Simulation summary

- Nb2Si2V (space group P4/mbm, #127): MS-B86bl near-Fermi-level density of states (DOS, window half-width ≈ 0.4 eV) 0.625 states/eV per atom
- IrNiSn4(101) slab (space group P4/mmm, #123), 14.5 Å thick: BEEF-vdW near-Fermi-level density of states (DOS, window half-width ≈ 0.2 eV) 0.345 states/eV per atom
- BaCeN2(11-20) slab (space group P63/mmc, #194), 7.3 Å thick: DFT (r2SCAN) calculated direct band gap 0.909 eV
- TiNbMo2N4 (space group P-6m2), (11-20) surface, 5.7 Å film: DFT (r2SCAN) work function Φ 3.58 eV
- BaSrMgIn (space group F-43m), (110) surface, 11.7 Å film: EV93 work function Φ 2.05 eV
- MgHfZrAg, (110) film, about 9 Å thick, with Zn for the outermost Ag: DFT (LDA) work function Φ 3.95 eV
- FeCo6Ga5 (space group Cmmm), (010) surface, 18.1 Å film: DFT-PBEsol surface formation energy 1.63 J/m²
- HgIn6Te4(110) slab (space group P-1, #2), 8.1 Å thick: HSE12 (remark: doubtful: this k-mesh is coarse for a metal) conduction band minimum below the vacuum level 3.88 eV
- CuSc6Te2 (space group P-62m, #189): DFT (r2SCAN) near-Fermi-level density of states (DOS, window half-width ≈ 0.4 eV) 1.008 states/eV per atom, G_Hill 47.59 GPa, aggregate Young's modulus Y (VRH) 118.2 GPa, single-crystal elastic constant C11 138.4 GPa, single-crystal elastic constant C12 55.57 GPa, single-crystal elastic constant C13 46.02 GPa
- BeMnSe2 (space group P-4m2, #115): DFT (r2SCAN) (remark: doubtful: the cell and its end members may not have kept one structure) excess enthalpy over a mechanical mixture of F-43m BeSe and F-43m MnSe 49.15 meV/atom
- Ir2Si (space group Pnma, #62), point defect Sb_Si, 1 of 8 replaced: MS1 (remark: doubtful: it includes the strain energy of another functional's geometry) energy of substitution 2.51 eV
- Ag2Cr2S6Sb(010) slab (space group C2/m, #12), 10.7 Å thick: hybrid DFT (HSE06) mean nearest-neighbour (NN) spacing 2.351 Å, vertical distance between the film's topmost and bottommost nuclei 9.341 Å, closest atom–atom distance 2.245 Å
- V8W5 (space group R-3m, #166): hybrid DFT (HSE06) near-Fermi-level density of states (DOS, window half-width ≈ 0.4 eV) 0.499 states/eV per atom
- ordered In0.5Ga0.5S (space group P63mc, #186), freestanding sheet, 2 monolayers: r²SCAN+D4 (remark: doubtful) ionization energy 6.62 eV
- ScAuSnS2Se (space group Cmcm), As substituting for Se, 1 in 6: DFT (r2SCAN) energy of substitution 1.47 eV
- Al5Pd (space group I4/mcm, #140), point defect Sn_Al (9-fold site), 1 of 40 replaced: hybrid DFT (HSE06) energy of substitution 0.45 eV
- Cu11Ga3 (space group Pm, #6), point defect V_Ga^{0} (site 2 of 2), simulation box of 28 atoms: optB88-vdW near-Fermi-level density of states (DOS, window half-width ≈ 0.4 eV) 0.292 states/eV per atom
- NaO12Sr4Ta3 (space group Im-3m, #229): DFT (r2SCAN) (remark: doubtful) harmonic mean of the directional hole effective masses 2.712 mₑ
- GaAl4BP6 (space group P1), Cd substituting for Al (site 2 of 4), 1 in 8: DFT-PBEsol energy of substitution 1.76 eV
- F4Ge2O (space group Cc, #9), point defect V_F^{0} (site 1 of 4), simulation box of 28 atoms: rVV10 (remark: doubtful: the result may have an error that comes from the set-up or the analysis) maximum local spin moment 0.175 μB
- AlOTi3(110) slab (space group Cmcm, #63), 11.6 Å thick: hybrid DFT (HSE06) near-Fermi-level density of states (DOS, window half-width ≈ 0.2 eV) 0.502 states/eV per atom
- As2Cs2In2O(110) slab (space group C2/m, #12), 12.1 Å thick: MACE-MPA-0 (machine-learned potential) surface formation energy 0.34 J/m²
- cubic perovskite FeO3Sr, point defect Sc_Sr, 1 of 7 replaced: DFT-PBEsol (remark: doubtful: the result may have an error that comes from the set-up or the analysis) average distance from the dopant site to its 12 nearest neighbors 2.561 Å
- Ca8Y(001) slab (space group I4/mmm, #139), 10.9 Å thick: DFT-PBEsol work function Φ 2.78 eV
- WMo8 (space group I4/mmm), (100) surface, 9.4 Å film: HISS work function Φ 3.52 eV
- GeS2 (space group Fdd2, #43), point defect W_Ge (site 2 of 2), 1 of 12 replaced: DFT-PBEsol energy of substitution 0.76 eV
- BaF6Si (space group Fm-3m, #225), point defect V_Ba^{0}, simulation box of 32 atoms: r²SCAN+D3(BJ) total magnetic moment per cell 2 μB, maximum local spin moment 0.197 μB
- LuO12Sb5Te (space group P1, #1): HSE06+D3 mass density 6.427 g/cc, mean nearest-neighbour (NN) spacing 1.965 Å, length of lattice vector a 6.484 Å, b 6.897 Å, c-axis lattice parameter 6.993 Å, average distance d_avg from Sb to the 3 nearest atoms 2.015 Å
- ordered GaTe0.125Se0.375S0.5 (space group Pm, #6), point defect Te_Se^{0} (site 2 of 3), 32-atom supercell, elemental reference states: DFT (LDA) (remark: doubtful: it includes the strain energy of another functional's geometry) energy of formation 0.56 eV
- BCHf (space group P-6m2, #187): LAK near-Fermi-level density of states (DOS, window half-width ≈ 0.4 eV) 0.301 states/eV per atom
- CaGeMg (space group P4/nmm, #129): DFT (r2SCAN) V/N 23.6 Å^3/atom
- AgCrSrTe3 (space group P21/m, #11): optB88-vdW maximum local spin moment 3.421 μB